Mn-Rh-Ga compound MnRh3Ga2 (space group P-3m1), spins up-up-down-down by OFR2 (remark: doubtful) -> E − E(FM start) 31.46 meV per Mn atom